1. H-terminated Si(100)-(2×1) (one H per dimer atom), surface Si atom (bonded to 2 H and 2 Si; 0.1 Å above the adsorbate-free surface's top heavy atom) beside adsorbed atomic H, coverage 0.85 per nm²: r2SCAN+rVV10 (remark: a bond of the surface opens) shortest bond length Si-H 1.49 Å, longest bond length Si-H 1.50 Å, bond length Si-Si 2.35 Å